Simulation summary

Crystal & Space group & Functional & Density [g/cc] & Formation energy with respect to competing phases [meV/atom] & Cohesive energy [eV/atom] & Electronic density of states at the Fermi level N(E$_F$) [per eV per atom] \\
\hline
Sr-Ca-Cu-Hg compound Sr$_4$CaCu$_2$Hg & I4/mcm & r2SCAN & 4.49 & 27 & 2.36 & 0.64 \\